Simulation summary

Er$_2$TeS [R$\bar{3}$m, no. 166] by HSE06 => N(E) within ~0.2 eV of E$_F$ 0.247 states/eV per atom, electron spin polarization in an energy window around E$_F$ 5.08 %, largest on-site spin moment 2.995 Bohr magnetons